Task: estimate the r2SCAN + transition-state theory result for an interstitial H2 molecule in amorphous InGaZnO4 (cooled at 270 K/ps) (mean over sites beside voids) (remark: a learned potential made the glass; not checked against measurements).
Answer: log10(Γ/s⁻¹) for H2 site-to-site hopping via the lowest barrier, q = 0, T = 100 °C 2.8, log10(Γ/s⁻¹) for H2 site-to-site hopping via the lowest barrier, q = 0, T = 250 °C 5.5 and log10(Γ/s⁻¹) for H2 site-to-site hopping via the lowest barrier, q = 0, T = 400 °C 7.0

Task: estimate the r2SCAN + transition-state theory result for interstitial H in amorphous In-Ga-Zn-O with an In:Ga:Zn atomic ratio of 5:1:3 (mean over sites) (remark: a learned potential made the glass; not checked against measurements).
Answer: log₁₀ Γ (Γ in s⁻¹), minimum-barrier O-to-O proton hop, charge +1, T = 100 °C 4.3, log₁₀ Γ (Γ in s⁻¹), minimum-barrier O-to-O proton hop, charge +1, T = 250 °C 6.9 and log₁₀ Γ (Γ in s⁻¹), minimum-barrier O-to-O proton hop, charge +1, T = 400 °C 8.2

Task: estimate the HSE06 (relaxed in HSE06) + transition-state theory with r2SCAN prefactors result for an O vacancy occupied by two H in amorphous In-Ga-Zn oxide with In:Ga:Zn = 4:1:1 (mean over sites) (remark: a learned potential made the glass; not checked against measurements; in r2SCAN it would probably ionise first at some sites).
Answer: log10 k_hop(100 °C) in s⁻¹, minimum-E_a H migration between metal cations, defect charge 0 0.8, log10 k_hop(250 °C) in s⁻¹, minimum-E_a H migration between metal cations, defect charge 0 4.3 and log10 k_hop(400 °C) in s⁻¹, minimum-E_a H migration between metal cations, defect charge 0 6.2

Q: What does HSE06 + transition-state theory with r2SCAN prefactors give for an O vacancy holding one H in amorphous In-Zn oxide (In:Zn = 1:5) (mean over sites) (remark: a learned potential made the glass; not checked against measurements; in r2SCAN it would probably ionise first at some sites)?
A: The base-10 logarithm of the transition-state-theory rate (per second) for metal-bound H to hydroxyl conversion over the lowest barrier, q = +1, 100 °C is -3.3, the base-10 logarithm of the transition-state-theory rate (per second) for metal-bound H to hydroxyl conversion over the lowest barrier, q = +1, 250 °C is 1.4 and the base-10 logarithm of the transition-state-theory rate (per second) for metal-bound H to hydroxyl conversion over the lowest barrier, q = +1, 400 °C is 4.1.

Q: What does HSE06 (relaxed in HSE06) + transition-state theory with r2SCAN prefactors give for O-vacancy defect in a-In-Ga-Zn-O of metal composition In:Ga:Zn = 2:1:1 (atomic) (mean over sites) (remark: a learned potential made the glass; not checked against measurements)?
A: The log10(k/s⁻¹) for the lowest-barrier vacancy jump at 100 °C, q = +2 is 4.5, the log10(k/s⁻¹) for the lowest-barrier vacancy jump at 250 °C, q = +2 is 6.7 and the log10(k/s⁻¹) for the lowest-barrier vacancy jump at 400 °C, q = +2 is 8.1.

Q: What does DD-PBE0 + transition-state theory with r2SCAN prefactors give for an O vacancy holding one H in amorphous In-Ga-Zn oxide (In:Ga:Zn = 10:1:1) (mean over sites) (remark: a learned potential made the glass; not checked against measurements; in r2SCAN it would probably ionise first at some sites)?
A: The log10 k_hop(100 °C) in s⁻¹, minimum-E_a H migration between metal cations, defect charge +1 is -8.6, the log10 k_hop(250 °C) in s⁻¹, minimum-E_a H migration between metal cations, defect charge +1 is -2.3 and the log10 k_hop(400 °C) in s⁻¹, minimum-E_a H migration between metal cations, defect charge +1 is 1.2.

Q: What does HSE06 (relaxed in HSE06) + transition-state theory with r2SCAN prefactors give for substitutional hydrogen on an oxygen site (H_O) in amorphous In2O3 (mean over sites) (remark: a learned potential made the glass; not checked against measurements; in r2SCAN it would probably ionise first at some sites)?
A: The base-10 logarithm of the transition-state-theory rate (per second) for metal-bound H to hydroxyl conversion over the lowest barrier, q = +1, 100 °C is -2.3, the base-10 logarithm of the transition-state-theory rate (per second) for metal-bound H to hydroxyl conversion over the lowest barrier, q = +1, 250 °C is 2.1 and the base-10 logarithm of the transition-state-theory rate (per second) for metal-bound H to hydroxyl conversion over the lowest barrier, q = +1, 400 °C is 4.6.

Q: What does HISS + transition-state theory with r2SCAN prefactors give for a single H2 molecule in an interstitial position in amorphous 1:2 In-Ga oxide (mean over sites beside voids) (remark: a learned potential made the glass; not checked against measurements)?
A: The log10 of the lowest-barrier reaction rate (per second) from H2 to metal-bound H and hydroxyl at 100 °C in charge state 0 is 2.0, the log10 of the lowest-barrier reaction rate (per second) from H2 to metal-bound H and hydroxyl at 250 °C in charge state 0 is 4.9 and the log10 of the lowest-barrier reaction rate (per second) from H2 to metal-bound H and hydroxyl at 400 °C in charge state 0 is 6.5.

Task: estimate the HSE06 + transition-state theory with r2SCAN prefactors result for interstitial H in amorphous In-Ga-Zn-O with an In:Ga:Zn atomic ratio of 1:4:1 (mean over sites) (remark: a learned potential made the glass; not checked against measurements; in r2SCAN it would probably ionise first at some sites).
Answer: log10 k_hop(100 °C) in s⁻¹, minimum-E_a H migration between metal cations, defect charge -1 1.0, log10 k_hop(250 °C) in s⁻¹, minimum-E_a H migration between metal cations, defect charge -1 4.4 and log10 k_hop(400 °C) in s⁻¹, minimum-E_a H migration between metal cations, defect charge -1 6.3

Q: What does HSE06 + transition-state theory with r2SCAN prefactors give for H interstitial in amorphous In-Zn-O (In:Zn = 2:1) (mean over sites) (remark: a learned potential made the glass; not checked against measurements; in r2SCAN it would probably ionise first at some sites; a larger cell would probably lower r2SCAN's barrier at some sites)?
A: The log10 k_hop(100 °C) in s⁻¹, minimum-E_a H migration between metal cations, defect charge -1 is 0.2, the log10 k_hop(250 °C) in s⁻¹, minimum-E_a H migration between metal cations, defect charge -1 is 3.9 and the log10 k_hop(400 °C) in s⁻¹, minimum-E_a H migration between metal cations, defect charge -1 is 6.0.

Q: What does DD-PBE0 + transition-state theory with r2SCAN prefactors give for an O vacancy in amorphous In-Ga-Zn oxide (In:Ga:Zn = 5:1:6) (mean over sites) (remark: a learned potential made the glass; not checked against measurements)?
A: The log10(k/s⁻¹) for the lowest-barrier vacancy jump at 100 °C, q = +2 is 5.8, the log10(k/s⁻¹) for the lowest-barrier vacancy jump at 250 °C, q = +2 is 7.7 and the log10(k/s⁻¹) for the lowest-barrier vacancy jump at 400 °C, q = +2 is 8.9.